First-principles data

| Compound | Symmetry | Case | Method | Remark | Surface energy per unit area [J m-2] |
|---|---|---|---|---|---|
| FeCoB(1 1 0) slab | Ima2 | - | DFT (r2SCAN) | - | 2.8 |
| Ba2H3I | P-3m1 | (10-11) surface | r²SCAN+rVV10 | - | 0.4 |
| Rb$_2$TeSe$_4$(1 1 0) slab | C2/m | - | r²SCAN+rVV10 | - | 0.3 |
| TiTe$_3$(1 0 -3) slab | P2$_1$/m | - | r²SCAN+rVV10 | perhaps lowered by a distortion | 0.3 |
| DyNiGe(1 0 1) slab | Pnma | nonmagnetic calculation | DFT (r2SCAN) | - | 1.2 |
| La$_3$Ni$_2$In$_7$(0 1 0) slab | Cmmm | nonmagnetic calculation | DFT (r2SCAN) | - | 0.7 |
| V-phase Ti$_4$Ni$_4$Si$_7$(1 0 1) slab | - | nonmagnetic calculation | DFT (r2SCAN) | - | 2.0 |
| GeSi$_7$(3 1 1) slab | P-43m | - | r²SCAN+rVV10 | - | 1.6 |
| BaAu$_2$Cd$_5$(1 2 1) slab | Immm | - | DFT (r2SCAN) | - | 0.6 |
| Ca$_4$Al$_6$O$_{12}$Te(3 2 1) slab | I-43m | - | DFT (r2SCAN) | may be polar | 1.4 |
| Mn$_2$CoSn(1 1 2) slab | Imm2 | - | DFT (r2SCAN) | - | 1.0 |
| Ti$_5$TaCo$_4$(1 1 0) slab | P4/mmm | - | DFT (r2SCAN) | - | 2.3 |
| C$_7$H$_4$OClF(0 1 1) slab | P2$_1$/c | - | r²SCAN+rVV10 | - | 0.1 |
| MoBe$_3$(10-14) slab | R-3m | - | DFT (r2SCAN) | - | 3.1 |
| MgTi$_5$N$_6$(1 0 -1) slab | C2/m | - | DFT (r2SCAN) | - | 1.4 |
| Cu$_2$B$_2$Se$_3$S(1 0 1) slab | C2 | - | DFT (r2SCAN) | - | 0.4 |
| AuInI$_4$(1 2 3) slab | I-4 | - | r²SCAN+rVV10 | - | 0.2 |
| Ti$_2$GeN(10-10) slab | P6$_3$/mmc | - | DFT (r2SCAN) | - | 1.5 |
| Fe$_3$Rh(10-10) slab | P-6m2 | - | DFT (r2SCAN) | - | 1.9 |
| ZrNi$_2$Al$_5$(0 0 1) slab | I4/mmm | nonmagnetic calculation | DFT (r2SCAN) | - | 2.0 |
| Fe$_5$B$_6$(1 5 1) slab | Cmmm | - | DFT (r2SCAN) | - | 2.1 |
| Fe$_2$Al$_9$(1 1 -1) slab | P2$_1$/c | - | DFT (r2SCAN) | - | 1.4 |
| spinel LiTi$_2$O$_4$(3 1 1) slab | - | - | DFT (r2SCAN) | - | 1.3 |
| BiInS$_2$(1 5 0) slab | Cmcm | - | DFT (r2SCAN) | - | 0.2 |
| Mg2Ga | P-62c | (11-21) surface | DFT (r2SCAN) | - | 0.9 |
| BaCo$_2$Ge$_2$(1 0 5) slab | I4/mmm | nonmagnetic calculation | DFT (PBEsol) | - | 1.1 |
| BaGa$_2$SiSe$_6$(1 1 0) slab | P1 | - | DFT (r2SCAN) | - | 0.4 |
| Hf$_6$CoGa$_2$(10-10) slab | P-62m | - | DFT (r2SCAN) | - | 1.9 |
| TmMn$_6$Sn$_6$(10-13) slab | P6/mmm | - | DFT (r2SCAN) | perhaps lowered by a distortion | 1.0 |
| Cd$_2$Sn$_2$Sb$_3$P(1 0 0) slab | C2 | - | r²SCAN+rVV10 | - | 0.6 |
| Ni$_5$Ge(1 1 1) slab | Cmme | - | DFT (r2SCAN) | - | 2.1 |
| Zn2Si2AsP3 | C2 | (20-1) surface | DFT (r2SCAN) | - | 1.0 |